| Formula | Space group | Case | Method | Remark | me* [m_e] |
|---|---|---|---|---|---|
| Li2HCl | R-3m | +1% biaxial strain in the (0001) plane | PBEsol | - | 0.46 |
| yttrium tin telluride (Y2SnTe4) | Cm, #8 | pressurized to 1.5 GPa | r2SCAN | - | 0.36 |
| Si3TeO8 | C2, #5 | - | HSE06 | - | 1.41 |
| MgAl2S4 | R-3m | - | vdW-DF3-opt2 | doubtful | 0.26 |
| tetragonal PbO | - | sheared by +2.25% between the [100] and [001] axes | vdW-DF-cx | - | 0.30 |
| magnesium cadmium zinc sulfide (MgCdZn2S4) | R3m, #160 | biaxially strained by -1.5% in the (0001) plane | r2SCAN | - | 0.21 |
| COS | R3m, #160 | pressurized to 1.5 GPa | r2SCAN+D3(BJ) | - | 1.49 |
| GaCl2 | Cm | - | r2SCAN+rVV10 | doubtful: two programs disagree under rev-vdW-DF2 | 1.37 |